DFT results

the reaction RhH(PF3)4* → RhH(PF3)3* + PF3* on Rh(111) precovered with 5.1 P per nm², 1.57 nm² cell; rev-vdW-DF2; breaking Rh-P bond distance at the TS: 3.08 Å; magnitude of the imaginary vibrational wavenumber at the saddle point, slab kept rigid: 57 cm⁻¹; net atomic Bader charges summed over the adsorbate in the transition state: -0.08 e; change in forward activation energy on including zero-point energy: -0.05 eV